Calculated properties

DD-RSH-CAM gives an erbium atom occupying a gallium lattice site in GaP a distance from the Er atom to its nearest neighbour, P (charge 0) of 2.57 Å and a displacement of the Er atom from the lattice site (charge 0) of 0.21 Å.
HSE06 gives a scandium atom occupying a hafnium lattice site complexed with a tantalum atom occupying a hafnium lattice site in HfZrO₄ (Pc) (polar orthorhombic phase, Hf and Zr in alternate (001) planes, charge -1, spin 1/2, about C1 symmetry, nucleus: Zr with 7 O at 2.04 to 2.26 Å, 3.44 Å from the atom with the most spin) (remark: hardly checked against measurements for such a metal; the isotropic part lacks core polarization) an axial ⁹¹Zr hyperfine coupling b (A∥ = a + 2b) of -0.46 MHz.
HSE06 on r2SCAN geometries gives an interstitial Co atom in phosphosilicate glass with P/Si ratio 1/8 (charge: 0, configurational average over supercells) (remark: not checked against measurements; the glass is a bond-switching model; a lower path may be missing) a barrier to migrate 10 Å from its lowest site of 2.55 eV.
binary-encounter-Bethe (BEB) theory on G0W0 levels//ωB97X-D3(BJ) gives gaseous SbH2(NEt2) (name: (diethylamido)dihydridoantimony) (remark: not checked against measurements) a total electron-impact ionization cross section at 10 eV of 0.405 Å², a total electron-impact ionization cross section at 12 eV of 1.25 Å², a total electron-impact ionization cross section at 15 eV of 3.62 Å², a total electron-impact ionization cross section at 20 eV of 8.24 Å², a total electron-impact ionization cross section at 30 eV of 14.7 Å² and a total electron-impact ionization cross section at 50 eV of 19.4 Å².
TASK on r2SCAN geometries predicts that 4H-SiC (P63mc) with Mg on 1.56% of the C sites (7.6×10²⁰ cm⁻³) (periodic array of neutral dopants, site beside 4 Si (hexagonal), at the undoped r2SCAN lattice, site symmetry m, no spin-orbit coupling) (remark: not checked against measurements; another form is close in energy, and other methods may prefer it) has a shift on doping of the fourth-lowest level into which the conduction band edge splits (minority spin) of 0.294 eV and a spectral weight of the fourth-lowest level into which the conduction band edge splits (minority spin) of 8 %.
HISS gives Si-on-Ga substitutional defect near the amorphous SiO₂/amorphous InGaZnO₄ heterointerface (3.0 Å into the amorphous InGaZnO4 from interface 2, at a site bonded to 4 O, Fermi level at the VBM of amorphous InGaZnO4, against Si and α-Ga) (remark: one site in one model; a hybrid's energy for a metal is a doubtful reference; not checked against measurements) a formation energy (charge +1) of -6.00 eV.
r²SCAN gives α-Ga₂O₃ (R-3c) with 1.04 at.% of the O sublattice occupied by F (6.5×10^20 cm^-3) (non-SOC calculation, ordered array of neutral impurities, host at its undoped r2SCAN lattice constants) (remark: not checked against measurements) a Fermi level above the conduction band edge (undoped host with as many electrons in jellium) of 0.885 eV.
HSE06-D3(BJ)//r2SCAN+rVV10 predicts that the reaction Si-H* + Ti(NMe2)4 → Si-Ti(NMe2)3* + HNMe2 (ligand exchange on a hydrogen-ended surface) on Si(111), with one H on each top Si atom (1.15 nm² cell) (remark: its k-points omit Γ, so the gap may be too wide) has a calculated gap of the thin slab with its surface states (before the step) of 1.85 eV, a highest occupied level of the slab (before the step, relative to vacuum) of -5.28 eV, a lowest unoccupied level of the slab (before the step, relative to vacuum) of -3.43 eV, a calculated gap of the thin slab with its surface states (after the step, with any gaseous product gone) of 1.84 eV, a highest occupied level of the slab (after the step, with any gaseous product gone, relative to vacuum) of -4.20 eV and a lowest unoccupied level of the slab (after the step, with any gaseous product gone, relative to vacuum) of -2.36 eV.
DD-r2SCAN + one-dimensional multiphonon theory with HSE06 coupling predicts that Cr on Ti's site in rutile TiO2 (P42/mnm) (net spin 1 μB at charge +1 and 2 μB at charge 0) (remark: a lower electronic state was found; depends on the cell's size; other routes probably dominate; such values missed their lab check badly, and real capture can be far faster) has a direct multiphonon capture cross-section at 300 K (electron capture at charge +1) of 5.3e-24 cm².
PBEsol on HSE06 geometries gives Nb on Hf's site next to Zr on Hf's site in monoclinic HfO2 (P21/c) (charge -1, spin 1, about C1 symmetry, nucleus: Nb with 7 O at 2.11 to 2.28 Å, part of the defect and with the most spin) (remark: not checked against measurements) a quadrupole coupling eQVzz/h of ⁹³Nb of 42.6 MHz.
RPBE on r2SCAN geometries predicts that dissolved Co in Mo₃Al (Pm3̄n) (chemical-potential range limited by precipitation of the pure elements or by vacancies forming spontaneously, without other compounds as competing phases) (remark: the same calculation in r2SCAN missed its lab check; this route is in doubt) has an equilibrium activation energy of diffusion by Mo vacancies, from its most stable site (Mo-rich) of 5.91 eV and an equilibrium activation energy of diffusion by Mo vacancies, from its most stable site (Al-rich) of 5.10 eV.
r2SCAN+rVV10 predicts that initially bare NbN(100), after replacing 10.3 N per nm² by O (0.78 nm² cell) (remark: a rebuilt layer, which a real surface needn't reach) has a mean Bader charge (added O bonded to 4 Nb) of -1.30 e and a mean O-Nb bond length (added O bonded to 4 Nb) of 2.190 Å.
detailed balance with unit sticking on rev-vdW-DF2 gives MoOI₃ on the Si-terminated (110) surface of Mo₅Si₃ (remark: this method missed its lab check on binding energies) a log10 of the desorption rate constant in s⁻¹ (200 °C) of -23.2, a log10 of the desorption rate constant in s⁻¹ (300 °C) of -15.7 and a log10 of the desorption rate constant in s⁻¹ (400 °C) of -10.4.
r2SCAN+rVV10 predicts that the reaction Si-C + H2S → Si-SH + H-C of one molecule with one Si-C bond in amorphous SiOC (9 at.% C, no H, modeled as Si₄₂C₁₀O₆₄) (at a representative 1.88 Å Si–C bond, with the attacked Si coordinated by 2 O and 2 C, and the leaving C by 4 Si at 87°, 109° and 139° to that bond) (remark: the glass is a bond-switching model) has a calculated gap of the cell at Γ (before the molecule comes) of 5.29 eV, a calculated gap of the cell at Γ (with the molecule beside it, before it reacts) of 4.31 eV, a calculated gap of the cell at Γ (at the transition state) of 3.72 eV and a calculated gap of the cell at Γ (in the product) of 4.18 eV.
HSE06 on r2SCAN geometries gives an O atom (bonded to 1 In and 3 Zn; 3.59 Å from the defect) at an O vacancy holding one H (charge -1; as H on metal; the missing O was bonded to 2 In and 2 Zn; nearest metals Zn at 1.8 Å, Zn at 2.0 Å, In at 2.3 Å, In at 2.7 Å and Zn at 3.4 Å) in a-InZnO (In:Zn = 1:5) (remark: such values missed their lab check; a learned potential made the glass; it may ionize in a larger cell; metals trap two of the electrons, and in HSE06 such forms are almost never as stable as charge +1) a quadrupole coupling C_Q of ¹⁷O of 2.76 MHz.
RPBE//r2SCAN+rVV10 gives the reaction Al (second layer) + Ge (top layer) → Al (top layer) + Ge (second layer) (direct exchange between the top two layers; the two bonded atoms swap places directly, with no adatom or vacancy to help) on clean Si(001)-2×1, with its top layer of Ge (2.36 nm² cell) (remark: not checked against measurements; the reference surface relaxed to a lower form) a reaction energy of -0.51 eV and a reaction energy (to the product, at the best site found) of -0.26 eV.
r2SCAN+rVV10 predicts that initially unpassivated niobium (110) surface with bromine adsorbed to an areal density of 13.0 atoms/nm² (A = 0.92 nm² per surface cell) (remark: a rebuilt layer, which a real surface needn't reach) has a mean Bader charge before the modification (lifted surface Nb bonded to 4 Br of the added atoms) of -0.10 e and a mean Bader charge after the modification (lifted surface Nb bonded to 4 Br of the added atoms) of 1.66 e.
HSE06 (relaxed in HSE06) gives substitutional N on the O site in amorphous Ga-Zn-O (Ga:Zn = 2:1) (at an O site with original bond lengths of 1.82 and 1.95 Å (Ga–O) and 1.98 Å (Zn–O)) (remark: a learned potential made the glass; not checked against measurements, and a related check on crystals missed; the RPA puts such levels lower in energy; one site in one model) a transition level below conduction band (+1/-1) of 0.90 eV.
DD-r2SCAN gives a silicon atom occupying an yttrium lattice site complexed with an yttrium-site vacancy in cubic Y₂O₃ (Ia3̄) (most favourable atomic arrangement for each defect charge) (remark: not checked against measurements) a relaxation volume (charge -2, Fermi level at the valence band top) of -3.5 Å³, a relaxation volume (charge -2, Fermi level at the conduction band bottom) of -12.8 Å³, a slope of the formation energy with tensile biaxial strain in the (001) plane (charge -2, Fermi level at the valence band top, minimum over orientations) of -79 meV/%, a slope of the formation energy with tensile biaxial strain in the (001) plane (charge -2, Fermi level at the valence band top, maximum over orientations) of 106 meV/%, a slope of the formation energy with tensile strain under uniaxial stress along [110] (charge -2, Fermi level at the valence band top, minimum over orientations) of -38 meV/% and a slope of the formation energy with tensile strain under uniaxial stress along [110] (charge -2, Fermi level at the valence band top, maximum over orientations) of 58 meV/%.
HSE06 predicts that a niobium atom occupying an yttrium lattice site in YAl₃N₄ (Cm) (ordered alloy) has an emission width at 300 K (hole capture at charge +1) of 0.61 eV.
RPBE on r2SCAN geometries gives a magnesium atom occupying a vanadium lattice site in VN (P6̄m2) (chemical-potential range limited by precipitation of the pure elements or by vacancies forming spontaneously, without other compounds as competing phases) (remark: not checked against measurements; a structure wasn't relaxed in its final electronic state) a solution energy (V-rich, Mg from bulk Mg) of 2.98 eV and a solution energy (N-rich, Mg from bulk Mg) of 1.03 eV.
optB88-vdW//rev-vdW-DF2 predicts that IrCp(CO)2 adsorbed on Ir(211) precovered with 1.6 (Cp) per nm² (lateral cell area: 1.82 nm²) (remark: the same calculation in rev-vdW-DF2 missed its lab check on clean surfaces) has an adsorption energy (negative if bound) of -4.60 eV.
RPBE on r2SCAN geometries gives dissolved Zr in RuTi (Pm3̄m) (chemical-potential range limited by precipitation of the pure elements or by vacancies forming spontaneously, without other compounds as competing phases) (remark: the same calculation in r2SCAN missed its lab check; may not be converged with the cell's size; this route is in doubt) an equilibrium activation energy of diffusion by Ru vacancies, from its most stable site (Ru-rich) of 9.79 eV and an equilibrium activation energy of diffusion by Ru vacancies, from its most stable site (Ti-rich) of 5.35 eV.
HSE06 on r2SCAN geometries predicts that the F-43m phase of ZnTe with Al-for-Zn substitution at 6.25% of the Zn positions (doping level 1.1×10²¹ cm⁻³) (periodic dopant array, charge state q = 0, cell fixed to the undoped r2SCAN+rVV10 lattice, no SOC) (remark: not checked against measurements) has a number of free electrons per dopant of 1 and a calculated band gap of the undoped host of 2.283 eV.
ωB97X-D3(BJ) gives the reaction CpNi(NO)(g) + HCl(g) → NiCl(NO)(g) + C5H6(g) (remark: spin-contaminated) a reaction entropy at 298 K and 1 bar of 36.0 J/(mol K) and a zero-point contribution to the reaction enthalpy of 7.2 kJ/mol.
harmonic transition-state theory on rev-vdW-DF2 gives the decomposition of chemisorbed or physisorbed Hf(NH₂)F₃ to surface-bound Hf(NH)F₃ and H on Hf/N-terminated HfN(100) (remark: this method missed its lab check on barriers; the barrier may be too low, as DFT didn't follow the whole path) a log10 of the forward rate constant in s⁻¹ (200 °C) of 3.9, a log10 of the forward rate constant in s⁻¹ (300 °C) of 5.6, a log10 of the forward rate constant in s⁻¹ (400 °C) of 6.8 and a log10 of the backward rate constant in s⁻¹ (300 °C, per site at unit coverages) of 1.3.
HSE06 predicts that a Si vacancy near the interface of coherently strained Ge on Si(001) (2.1 Å into Si from interface 1, 4-fold Si-coordinated site) (remark: one site in one model; the defect moves or rebonds away from this site; this method missed its lab check) has an isotropic Si-29 hyperfine coupling of the atom with the most spin (charge state -1) of -353.9 MHz.
TASK predicts that the N_O substitutional defect near the SiO₂/Al₀.₂₅Ga₀.₇₅N interface, polar-face model (5.6 Å inside a-SiO₂, from interface 1, the metal face (0001) of Al₀.₂₅Ga₀.₇₅N against SiO₂, at a 2-fold Si-coordinated site) (remark: one site in one model; the same calculation in HSE06 missed its lab check) has an effective correlation energy U (charge 0) of 1.96 eV.
RPBE gives O diffusion along the coincidence interface of Ir(111) with N-terminated wurtzite AlN(000-1) (domain-matched at 4:3 surface unit cells, 30° twist, AlN carrying strains of 1% and 1%) (remark: the same calculation in r2SCAN missed its lab check; an idealized interface; metastable, as the host can rebuild around the defect) a migration barrier of the interstitial O (along [-101]) of 0.81 eV and a migration barrier of the interstitial O (along [1-21]) of 0.81 eV.
LAK on r2SCAN geometries predicts that a Zn atom (bonded to 4 O and 1 H; to 4 O without the defect; 2.16 Å from the defect) at interstitial H (charge -1; as H on metal; nearest metals Zn at 1.6 Å, Zn at 1.9 Å, In at 2.0 Å, Zn at 2.2 Å and In at 3.4 Å) in amorphous multicomponent oxide with In, Ga and Zn cations in a mole ratio of 5:1:6 (remark: such values missed their lab check; a learned potential made the glass; usually not the lowest form at this charge) has a quadrupole coupling C_Q of ⁶⁷Zn of -9.2 MHz.
r2SCAN+rVV10//rev-vdW-DF2 gives the elementary step Ni(CH₂CHCH₂)₂(ads) → Ni(CH₂CHCH₂)(CH₂CCH₂)(ads) + H(ads) on CH₃-precovered (6.7 nm⁻²) δ-Ni₂Si(100) with Ni termination, indexed in the b < a < c setting (lateral cell area: 1.05 nm²) (remark: the same calculation in rev-vdW-DF2 missed its lab check on clean surfaces' barriers; the layer rearranges into a higher form than its reference, and a lower one may exist) an activation barrier from the adsorbed reactant of 1.07 eV and an energy of the transition state relative to the gas-phase reactant of 0.52 eV.
rev-vdW-DF2//r2SCAN+rVV10 gives the etch step (*NH)2(*O)SiF + HF(g) + NH3(g) → (*NH)2SiF2 + *OH + NH3(g) (HF breaking the Si-O back bond, with NH3 as the proton's relay) on amorphous Si2N2O with 1.7 NH2, 3.4 OH and 3.4 NH per nm² (at the Si that starts bonded to F at 1.59, O at 1.64, N at 1.69 and N at 1.71 Å, whose 1.64 Å bond breaks, 1.18 nm² cell) (remark: r2SCAN+rVV10 missed its lab check on barriers; a proton is already shared or passed in the adsorbed state; its edge-sharing tetrahedra may be unusually reactive; one patch of a glass that a learned potential made; one site of one small amorphous model; the surface is metastable, as it has a lower form) an activation barrier (from the adsorbed state) of 1.15 eV.